Simulation summary

## Rh (Fm-3m), solute W on the (111) surface, unreconstructed, with the B step (close-packed, with a triangular microfacet), on the vicinal (332) surface with terraces 12.3 Å wide, one W per 8.0 Å of step, with W attached to the step as an adatom
PBEsol results
Δz above the unrelaxed step-edge atoms: -0.24 Å
in-plane offset Δx from the unrelaxed step edge in the step-down direction: 2.13 Å
shortest tungsten-rhodium distance: 2.43 Å

## Ru (P63/mmc), adsorbed atomic Si on the (0001) surface, unreconstructed, with the B step (close-packed, with a triangular microfacet), on the vicinal (01-19) surface with terraces 10.5 Å wide on average, between A and B steps in turn, one Si per 8.1 Å of step, with Si at the step, in an fcc hollow, bonded to 2 Ru of the step's edge and 1 Ru of the terrace
PBEsol results
Δz above the unrelaxed step-edge atoms: 1.74 Å
in-plane offset Δx from the unrelaxed step edge in the step-down direction: -0.76 Å
shortest silicon-ruthenium distance: 2.37 Å